With r2SCAN, we obtain for Cu2LiP2 (I4/mmm, No. 139) a ρ_ph(300 K) along the best-conducting direction (r2SCAN) of 8.52 micro-ohm cm, a resistivity anisotropy ρ_max/ρ_min (r2SCAN) of 1.3, a r2SCAN electron-phonon resistivity at 77 K in the Ziman approximation of 1.37 micro-ohm cm, a relative temperature coefficient of the electron-phonon resistivity, d(ln ρ)/dT, at 300 K of 0.38 % per K, a Drude relaxation time at 300 K (r2SCAN) of 20.3 fs and an unscreened plasma frequency ω_p from the r²SCAN functional of 4.90 eV. Calculations on GaIrTh (P-62m, No. 189) with r2SCAN yield a ρ_ph(300 K) along the best-conducting direction (r2SCAN) of 40.70 micro-ohm cm, a resistivity anisotropy ρ_max/ρ_min (r2SCAN) of 1.51, a r2SCAN electron-phonon resistivity at 77 K in the Ziman approximation of 10.61 micro-ohm cm, a temperature coefficient of resistivity (TCR) due to electron-phonon scattering at 300 K, calculated with r2SCAN of 0.35 % per K, a Drude transport lifetime τ_tr at T = 300 K of 8.8 fs and an unscreened plasma frequency ω_p from the r²SCAN functional of 3.25 eV.